Computed values

boron nitride [P63mc], wurtzite structure, in shear on (10-10) along [-12-10], other stresses relaxed; r²SCAN; stored elastic energy under 21% shear deformation 304.2 meV atom⁻¹; stored elastic energy under 22.8% shear deformation 347.5 meV atom⁻¹; stored elastic energy under 23.6% shear deformation 367.7 meV atom⁻¹
Ge(100)-p(2×2) (clean, buckled dimers), band of the antisymmetric C-H stretch of CH3 bonded to N (the lower in wavenumber of 2 such; 2 modes per cell) at the reacting site after the step Hf(NMe2)4 → Hf(NMe2)3* + NMe2*, 1.3 nm² cell; PBEsol (remark: not checked against measurements; another conformer than in r2SCAN+rVV10; the product may have lower forms; rough, from few k-points); integrated IR absorption intensity per cell, summed over both in-plane polarisations 51 km/mol
chlorine-covered α-cristobalite SiO2(101) at 4.9 Cl atoms/nm², etch step (*O)3SiCl + HF(g) + H2O(g) → (*O)2SiClF + *OH + H2O(g) (HF breaking the Si-O back bond, with H2O as the proton's relay), 1.63 nm² cell; RPBE//r²SCAN+rVV10 (remark: not checked against measurements; a better way to the gas may need less; the product is barely a minimum); desorption energy of the gas-phase product -0.04 eV
fluorite calcium difluoride, V_F–Na_Ca center, in its lowest form at each charge; HSE06 (remark: the supercell may bias an open shell's anisotropy; not checked against measurements); hydrostatic strain-induced shift in formation energy for charge state q = +1 at ΔV/V = -1.5%, with EF at the valence band maximum 10 meV; hydrostatic strain-induced shift in formation energy for charge state q = +1 at ΔV/V = +1.5%, with EF at the valence band maximum -18 meV; change in defect formation energy at -2% biaxial strain in the (001) plane, most favorable orientation, charge state +1, Fermi level at the VBM 0 meV; change in defect formation energy at +2% biaxial strain in the (001) plane, most favorable orientation, charge state +1, Fermi level at the VBM -40 meV; change in defect formation energy at -1% strain under uniaxial stress along [110] for charge state +1, most favorable orientation, Fermi level at the VBM -7 meV; change in defect formation energy at +1% strain under uniaxial stress along [110] for charge state +1, most favorable orientation, Fermi level at the VBM -7 meV
am-InGaZnO4, O atom (bonded to 2 In and 2 Ga; 2.86 Å from the defect) (the higher in shift of 2 such) at an O vacancy with one H 3.5 Å away (charge -1; as H on metal; the missing O was bonded to 3 In and 1 Zn; the metals nearest to the vacant site are Zn at 1.5 Å, Zn at 1.7 Å, Zn at 1.8 Å, Zn at 2.4 Å and Zn at 3.2 Å); r²SCAN (remark: not checked against measurements; a learned potential made the glass; metals trap two of the electrons, and in HSE06 such forms are almost never as stable as charge +1; includes a lasting rearrangement of the glass; without the cell's charged background, about 0.2 eV higher per unit of positive charge; with the core hole its sign may differ); initial-state chemical shift of the O 1s binding energy from its mean in the defect-free film 0.36 eV; initial-state oxygen 1s core-electron binding energy minus that of the same atom without the defect 0.24 eV
magnesium interstitial in hydrogenated SiCN glass, 21 at.% hydrogen, charge 0, mean over cells' lowest sites; r²SCAN+rVV10 on r²SCAN geometries (remark: not checked against measurements; the glass is a bond-switching model; the guest binds to a flaw of the glass in some cells; the glass settled further in some cells); incorporation energy with respect to bulk Mg -1.44 eV; incorporation energy relative to an isolated Mg atom -3.26 eV
Sn diffusion along the coincidence interface of Mo(001) with TiN(001), matched at 8:9 surface cells, rotated by 45°, TiN strained by -0.7% and -0.7%; r²SCAN (remark: this method missed its lab check; an idealized interface); activation energy Q for diffusion parallel to [010], incl. any defect formation 3.05 eV; activation energy Q for diffusion parallel to [-100], incl. any defect formation 3.05 eV; activation energy in the easiest direction minus the bulk value -1.10 eV; effective boundary activation energy with segregation, Qgb + E_seg, minus the bulk activation energy (lowest-Q direction) -2.42 eV
ruthenium metal [P63/mmc], Ti-B pair (Ti on Ru's site and interstitial B), 96-site supercell, 2.12 Å apart, sharing 2 host neighbours, B beside 5 Ru; PBEsol on rescaled r²SCAN geometries (remark: not checked against measurements); binding energy of the complex (positive if association is favoured) 0.173 eV
rock salt ZnO with Al on 12.5% of the cation sites and compensating vacancies on 6.25% of the cation sites, stress-free, one quasi-random Zn39Al6O48 cell; r²SCAN+rVV10; Zn effective coordination number 5.7; average bond length of Zn 2.110 Å; Al effective coordination number 5.8; average bond length of Al 1.931 Å; O effective coordination number 5.3; average bond length of O 2.075 Å
Al3Ni2 [P-3m1], V_Al–N_i center, vacancy on the 2d Al site; RPBE (remark: not checked against measurements; a lower pair with a displaced host atom isn't counted; only metastable, as the same atoms are lower as a pair); formation energy relative to the most stable N site in the extreme Ni-rich limit, where a native defect has zero formation energy 1.89 eV; formation energy relative to the most stable N site in the extreme Al-rich limit, where a native defect has zero formation energy 3.31 eV; relative formation energy of N (most stable site = 0) at chemical potentials midway between the two limits 2.56 eV
an extra Pt atom in amorphous WSi2, relaxed from the largest voids, mean over sites; r²SCAN (remark: this method missed its lab check; a learned potential made the glass; single hops understate the barrier to diffusion); minimum single-hop barrier 1.08 eV; insertion energy at the transition state of the easiest hop, with respect to bulk Pt -0.31 eV
zincblende gallium(III) phosphide [F-43m], Zn_Ga–Si_Ga center, charge 0, atom: Si with 4 P at 2.26 to 2.29 Å, part of the defect; PBEsol ΔSCF on r²SCAN geometries (remark: such values missed their lab check; one k-point can split like atoms by about 0.3 eV; the frozen core may make Si's shifts 10 to 20% too large); Si 2p core-level binding energy shift relative to substitutional Si on the Ga site in charge state +1 -0.33 eV
amorphous In-Ga oxide (In:Ga = 1:5), O atom (bonded to 3 Ga; 3.80 Å from the defect) at an O vacancy with one H 2.2 Å away (charge -1; as H on metal; the missing O was bonded to 3 Ga; the metals nearest to the vacant site are Ga at 1.5 Å, Ga at 1.6 Å, Ga at 2.2 Å, In at 3.2 Å and Ga at 3.4 Å); r²SCAN (remark: such values missed their lab check; a learned potential made the glass; metals trap two of the electrons, and in HSE06 such forms are almost never as stable as charge +1); C_Q (e²qQ/h) of ¹⁷O -5.38 MHz; η (EFG) 0.89
cobalt at a Σ5 (001) twist grain boundary in face-centered cubic iridium, substituting for Ir, 2.71 solute atoms per nm²; r²SCAN + Landauer transport (remark: this method missed its lab check on pure metals' clean boundaries; the functionals differ widely on the added resistance; what a magnetic solute adds depends strongly on the functional; the functionals differ on the solute's moment; may not be converged); change in specific resistance relative to the clean grain boundary 0.104 fΩ m²; RA 0.708 fΩ m²; average reflection probability R 58.9 %; areal Landauer conductance 0.8324 ×10¹⁵ S/m²
wurtzite GaN [P63mc], Mg on Ga's site next to a vacancy of Ga, net spin 1 μB at charge +1 and 0 μB at charge 0; HSE06 (remark: such values missed their lab check); Franck–Condon energy EFC in final charge state +1, from the ground-state geometry of initial charge state 0 0.54 eV; Huang-Rhys parameter for charge state +1, from the relaxed geometry of charge state 0 13; ħΩ (charge +1, +1/0 configuration coordinate) 34 meV; Franck–Condon energy EFC in final charge state 0, from the ground-state geometry of initial charge state +1 0.68 eV; Huang-Rhys parameter for charge state 0, from the relaxed geometry of charge state +1 16; ħΩ (charge 0, +1/0 configuration coordinate) 37 meV
In-Ga-O in the amorphous phase (In:Ga at. ratio 3:1), Ga atom (bonded to 6 O at 1.87 to 2.17 Å), defect-free, quenched sample 5; LAK on r²SCAN geometries (remark: such values missed their lab check; a learned potential made the glass); NQCC C_Q for Ga-71 13.7 MHz
K_i in amorphous ZnSnO3, charge +1, mean over cells; r²SCAN (remark: a learned potential made the glass); Bader net charge qB of K at the top of the migration barrier 0.78 e; total spin magnetic moment at the top of the migration barrier 0.0 μ_B; minimum K–neighbour separation at the saddle point of the migration path 2.26 Å; strain energy of the glass at the transition state of migration 2.66 eV
Si2CN4 [Aea2], Be on C's site; DD-RSH-CAM; zero-phonon energy for electron capture at a centre of charge 0 4.10 eV; Franck–Condon shift for electron capture at charge 0 0.90 eV; average phonon energy for electron capture in charge state 0 80 meV; HR factor S, lower limit (e⁻ capture, charge state 0) 11.2; classical activation energy for non-radiative electron capture by a centre of charge 0 2.84 eV; photoluminescence peak energy for radiative recombination of a conduction-band electron with the defect in charge state 0 3.20 eV
cubic yttrium(III) oxide [Ia-3], V_O–Si_Y center, charge 0, spin 1/2, on the Y site with 6 O at a mean 2.28 Å, about C1 symmetry, nucleus: Si with 2 O at 1.68 to 1.69 Å, part of the defect and with the most spin; r²SCAN on HSE06 geometries (remark: this charge is never the stable one; the isotropic part lacks core polarization); Fermi-contact hyperfine coupling a for silicon-29 -14.9 MHz; A_dip(²⁹Si) (A∥ = A_iso + 2A_dip) -47.4 MHz
HCl attack on a Sn(OH)F2-OSn(OH)3 cluster representing SnO2 with Sn–O bond rupture in aqueous medium, 3 further explicit waters, etchant at 1 mol/L, its parts already together, a path on which the metal first binds the new group; ωB97M-V/SMD//B3LYP-D4 (remark: this method missed its lab check; the metal has fewer neighbors than in many solids, so may react far more easily than its film; the metal may hold too few waters; ωB97M-V's barriers on metals are below measured ones; forms with a further bridge, which can be much lower, were left out); gas-phase electronic contribution to ΔG‡ at 25 °C 36.4 kJ/mol; continuum solvation contribution to the Gibbs energy of activation at 25 °C 20.6 kJ/mol; zero-point component ΔE_ZPE of the Gibbs activation energy at 25 °C -0.5 kJ/mol; thermal enthalpy term ΔH‡_therm of the Gibbs energy of activation at 25 °C -0.8 kJ/mol; entropy correction (-TΔS) to the Gibbs activation energy at 25 °C 1.3 kJ/mol
3-atom palladium nucleus on the clean RuAl(110) surface, lowest form found, unreacted with the surface; RPBE (remark: the same calculation in r2SCAN+rVV10 missed its lab check); Eb = [n E_adatom/slab − E_cluster/slab − (n − 1) E_slab]/n 0.02 eV; energy cost of splitting off one atom as an isolated adatom 0.07 eV; Eb/n relative to isolated gas-phase atoms (positive = bound) 3.28 eV
uncovered (0001) face of titanium, surface Ti atom (bonded to H and 9 Ti, and to N, C and Si of the adsorbate; 0.3 Å above the adsorbate-free surface's top heavy atom) beside reacted SiMe2(NMe2)2 (split into C4H10NSi (on Ti), 2 × H (on Ti) and C2H6N (on Ti)), coverage 0.84 per nm²; PBEsol ΔSCF on r²SCAN+rVV10 geometries (remark: its lab check passed, but had no case like this; other products may be lower); Ti 2p3/2 binding energy (referenced to the Fermi level, calibrated to one measured line) 453.99 eV; ΔEB(Ti 2p3/2) relative to the substrate line 0.26 eV
hydroxylated monoclinic HfO2(-111), with 2.3 terminal OH and 2.3 bridging OH per nm², band of the bend of OH bonded to two Hf (the 2nd highest in wavenumber of 3 such; one mode per cell) at the reacting site before the step O-H* + O-HfCl3* → (O)2HfCl2* + HCl (earlier: HfCl4 binds at O-H and loses Cl as HCl), 1.3 nm² cell; PBEsol (remark: not checked against measurements); infrared band strength per cell for out-of-plane polarisation 12 km/mol
bilayer of a-HfO2 on top of a-InGaZnO4, Ga vacancy with added 2 H (charge -1; 4.0 Å into the amorphous InGaZnO4 from the interface; nearest its centre are In at 0.4 Å, O at 2.0 Å and O at 2.1 Å) in a stack; PBEsol on HSE06 geometries (remark: atoms' shifts narrowly missed their lab check; one small model of the interface; includes a wider rearrangement of the stack; the passivant doesn't stay bonded at the defect); change in initial-state In 3d binding energy caused by the defect at one atom 4.6 Å from its centre -0.05 eV; change in initial-state O 1s binding energy caused by the defect at one atom 4.7 Å from its centre 0.78 eV; change in initial-state In 3d binding energy caused by the defect at one atom 4.7 Å from its centre 0.23 eV; change in initial-state Zn 2p binding energy caused by the defect at one atom 5.0 Å from its centre 0.46 eV; change in initial-state Ga 2p binding energy caused by the defect at one atom 5.1 Å from its centre -0.14 eV; defect-induced O 1s XPS binding energy shift in the initial-state approximation for the one atom of the lower-valued of 2 types located 5.4 Å from the center of the defect -0.20 eV